The (001) face of rock salt RbCl (Fm-3m, cubic) (16.4 Å thick layer) was studied in DFT-HSE06, where its IP equals 6.94 eV.